First-principles data

* pyrite-type rhodium diselenide [Pa-3, No. 205]: PET-OMAD-S (machine-learned potential) speed of sound (longitudinal, polycrystalline) 4.863 km/s, transverse wave speed cT in a polycrystalline solid 2.469 km/s, ΘD (elastic) 315.1 K